DFT results

the reaction SiHF* → SiH* + F* on Ir(100) was studied in rev-vdW-DF2, where its F-Si distance in the transition state (breaking bond) equals 2.63 Å, its magnitude of the transition state's imaginary frequency (rigid slab) equals 161 cm-1, its net Bader charge on the adsorbate in the transition state equals 0.53 e and its zero-point correction to the forward barrier equals -0.05 eV.